We ran DFT (PBEsol) on the (11-20) surface of AlBP2 (P3m1) (3.5 Å film) and found that its mean distance to the nearest neighbour is 1.976 Å, its distance between the film's outermost nuclei is 2.493 Å and its shortest distance between two atoms is 1.855 Å.